First-principles data

Formula  Symmetry  Method  Remark  Formation energy from the elements [eV atom⁻¹]
InSbS3  Pmn21, No. 31  r2SCAN+rVV10  -  -0.5
LuTaO4  Cmc21, No. 36  DFT (LDA)  -  -3.5
CdCu6Si  P-6m2, No. 187  TM  doubtful: it includes the strain energy of another functional's geometry  0.0
MgCu2Se2  P-3m1, No. 164  GAM  -  -0.2
Au2InPd2Sb  P-4m2  PET-OMAD-S (machine-learned potential)  -  -0.1
Ba2SrSc  P4mm, No. 99  PET-MAD-S 1.6 (machine-learned potential)  -  0.3
Zn6S5Se  R3m, No. 160  DFT (LDA)  doubtful: it includes the strain energy of another functional's geometry  -0.8
Pb2CGe  R3m  PBEsol+D3(BJ)  doubtful: it includes the strain energy of another functional's geometry  1.1
ZrHfNbN3  P3m1, No. 156  MACE-MPA-0 (machine-learned potential)  -  -1.5
Ba2ZnGe  R3m, No. 160  DFT-HSE06  -  -0.4
HgCdSn2Se4  C2/m, No. 12  r2SCAN+rVV10  -  -0.4
MgSiSe3  R-3, No. 148  DFT-r2SCAN  -  -0.7
Ba4PbO5  I4, No. 79  DFT (LDA)  doubtful: it includes the strain energy of another functional's geometry  -2.5
RbKAuBi  Ama2, No. 40  r2SCAN+D3(BJ)-ATM  -  -0.5
BaSrPd2Si2Ge4  Amm2, No. 38  SevenNet-0 (machine-learned potential)  -  -0.6
ZrCoSi2  R-3m  DFT-PBEsol  -  -0.8
WGeSi  F222, No. 22  DFT-PBEsol  -  -0.1
Pt3SiGe  Cmcm, No. 63  WC  doubtful: it includes the strain energy of another functional's geometry  -0.6
HfV2AlIn3  Fmm2, No. 42  DFT-HSE06  -  0.0
Ca2AgAu3In2  P-4m2  DFT-r2SCAN  -  -0.6
Sn4SSe2Te  Pmm2, No. 25  optB86b-vdW  -  -0.4
Ta3ZrVN5  P3m1  MACE-MPA-0 (machine-learned potential)  -  -1.1
Lu2PtO2  I4/mmm, No. 139  DFT-PBEsol  -  -2.6
BaCa3O4  P4/mmm, No. 123  DFT-PBEsol  -  -2.8